First-principles data

adsorbate-free Al(111), surface Al atom (bonded to 9 Al, and to I of the adsorbate; 0.2 Å above the adsorbate-free surface's top heavy atom; one of 2 alike) beside intact adsorbed SiH2I2, areal coverage of 0.91 per square nanometer by PBEsol ΔSCF on r²SCAN+rVV10 geometries (remark: its lab check passed, but had no case like this) -> Al 2p3/2 core-level binding energy relative to E_F (calibrated against one experimental peak) 72.95 eV, ΔBE(Al 2p3/2) vs. the substrate peak 0.31 eV
clean surface of Al2O3 in the amorphous phase, surface Al atom (bonded to 3 O, and to C of the adsorbate; 0.2 Å below the adsorbate-free surface's top heavy atom) beside reacted GaMe3 (split into C2H6Ga (on O) and CH3 (on Al)), areal coverage of 0.90 per square nanometer by HSE06 ΔSCF on r²SCAN+rVV10 geometries (remark: its lab check passed, but had no case like this; one small patch, and a learned potential made the glass; its calibration, in a metal, may not carry over; other products may be lower) -> Al 2p3/2 binding energy (referenced to the vacuum level of the adsorbate-free surface, calibrated to one measured line) 78.95 eV
(0001) surface of AlN with three fluorine atoms for every four outermost aluminum atoms, surface Al atom (bonded to 3 N, and to O of the adsorbate; 1.7 Å below the adsorbate-free surface's top heavy atom) beside intact adsorbed EtOH, areal coverage of 1.00 per square nanometer by r²SCAN ΔSCF on r²SCAN+rVV10 geometries (remark: its lab check passed, but had no case like this; the slab has an unscreened polarization field; the slab's own field lowers the top's lines by roughly 0.55 eV against the substrate's; its calibration, in a metal, may not carry over; a bond of the surface opens) -> Al 2p3/2 binding energy (referenced to the vacuum level of the adsorbate-free surface, calibrated to one measured line) 80.33 eV